When the gas-phase abstraction HfCl4 + SiH3 → HfCl3 + SiH3Cl is calculated with CCSD(T)//ωB97X-D3(BJ) (remark: the same calculation in ωB97M-V missed its lab check on transition metals' reaction enthalpies; strong spin-orbit coupling is left out), the ΔH of reaction at 298 K is 48.6 kJ mol⁻¹.

We ran r²SCAN + Landauer transport on Ti at the (21-31) twin boundary in hcp Ru (substituting for Ru, 1.07 solute atoms per nm²) (remark: this method missed its lab check on pure metals' clean boundaries; may not be converged) and found that its increase in resistance-area product over the clean boundary is 0.029 fΩ m², its ASR (area-specific resistance) is 0.796 fΩ m², its ⟨R⟩, average electron reflection probability is 54.7 % and its specific Landauer conductance (per unit area) is 0.6872 ×10¹⁵ S/m².

When the hop of a host Si atom into an adjacent Si vacancy in OsSi (Pm3̄m, no. 221) (jump distance 2.94 Å, fractional displacement (1, 0, 0)) is calculated with LAK + a wind-force scattering model (remark: the same calculation in r2SCAN missed its lab check; the scattering model may not suit this case; the calculated sign isn't robust; its sign is often wrong in transition metals), the electron-wind coefficient K = Z*_wind ρ for current along the jump (negative for a push along the electron flow) is -25 μΩ cm.

When Si(nPr)Cl3 adsorbed on bare β-Mo2N(001) (intact molecule, surface coverage 0.69 nm^-2) is calculated with rev-vdW-DF2 (remark: the same calculation in r2SCAN+rVV10 missed its lab check; the surface is metastable, as it has a lower form; at best metastable, as a reacted form is lower in r2SCAN+rVV10; a bond of the surface opens), the E_slab+ads − E_slab − E_ads,free is -1.77 eV.

We ran HSE06 on r²SCAN geometries on an H atom (neighbours Zn at 1.56 Å (which has 3 O); nearest O at 2.62 and 2.67 Å) at interstitial H (charge -1; as H on metal; nearest metals Zn at 1.6 Å, Ga at 2.4 Å, Zn at 2.8 Å, Zn at 2.9 Å and Zn at 3.0 Å) in amorphous In-Ga-Zn-O (In:Ga:Zn = 1:3:6) (remark: such values missed their lab check, which had only other elements; a learned potential made the glass; usually not the lowest form at this charge) and found that its electric quadrupole coupling constant C_Q of the ²H nucleus is 0.072 MHz and its electric-field-gradient (EFG) asymmetry η is 0.02.

When SiCl3F adsorbed on Mo/Si-terminated tetragonal MoSi2(110) is calculated with detailed balance with unit sticking on rev-vdW-DF2 (remark: this method missed its lab check on binding energies), the log10(kd/s⁻¹) for desorption at 200 °C is -1.9, the log10(kd/s⁻¹) for desorption at 300 °C is 1.2 and the log10(kd/s⁻¹) for desorption at 400 °C is 3.4.

We ran ωB97X-D3(BJ) on gaseous AsFCl2 (name: dichlorofluoroarsine) and found that its Hirshfeld charge q(As) is 0.43 e, its Hirshfeld charge q(F) is -0.19 e and its Hirshfeld charge on each Cl atom is -0.12 e.

When cyclo[C(CH₂CH₃)(SiI₂)CHCHCHCH]* → cyclo[C(CH₂CH₃)(SiI)CHCHCHCH]* + I* on Ni-terminated δ-Ni₂Si(100) (axes b < a < c) is calculated with harmonic transition-state theory on optB88-vdW//rev-vdW-DF2 (remark: the same calculation in rev-vdW-DF2 missed its lab check on barriers), the log10(kf/s⁻¹) at 200 °C is 10.4, the log10(kf/s⁻¹) at 300 °C is 10.7, the log10(kf/s⁻¹) at 400 °C is 10.9 and the log10 of the reverse rate coefficient in s⁻¹ per surface site at 300 °C, for unit coverages of the reacting species is 6.6.

When gaseous NiF(dmap) (name: (1-dimethylamino-2-propoxo)fluoronickel) is calculated with PBE0-D3(BJ)//ωB97X-D3(BJ) (remark: not checked against measurements), the ionization energy without geometry relaxation is 8.67 eV, the adiabatic ionisation potential (AIP) is 8.25 eV, the adiabatic EA is 0.68 eV and the VDE (anion) is 1.01 eV.

We ran DD-PBE0 on HSE06 geometries on the Al–vacancy complex (Al_Ga–V_Ga) in InGaZnO₄ (P2/m, no. 10) (Ga and Zn ordered in rows, charge -2, spin 1/2, about Cs symmetry, nucleus: O with 1 Al at 1.81 Å and 2 Zn at 1.90 Å, 2.57 Å from the atom with the most spin) and found that its Fermi contact hyperfine coupling a_iso of ¹⁷O is -29.3 MHz, its ¹⁷O axial hyperfine parameter b with A∥ = a + 2b is -23.7 MHz, its CQ(¹⁷O) is 3.17 MHz and its Voronoi atomic spin population ρ is 0.141 electrons.

We ran r²SCAN+rVV10//rev-vdW-DF2 on the reaction Al(C2H5)3* → Al(C2H5)2* + C2H5* on Al-terminated θ-CuAl2(001) precovered with 2.2 dmap per nm² (1.83 nm² cell, dmap: 1-dimethylamino-2-propoxide) (remark: the same calculation in rev-vdW-DF2 missed its lab check on clean surfaces' barriers; the layer rearranges into a higher form than its reference, and a lower one may exist) and found that its transition-state level on the energy profile, with the gas-phase reactant as zero is 0.12 eV.

When the adsorbed product of the step Si-H* + MoO2Cl2 → Si-MoO2Cl* + HCl on H-terminated Si(100)-(2×1) (one H per dimer atom) (adsorbate coverage of 0.85 per nm²) is calculated with r²SCAN on r²SCAN+rVV10 geometries (remark: the product may have lower forms), the adsorbate-induced vacuum level shift relative to the adsorbate-free surface is 0.41 eV.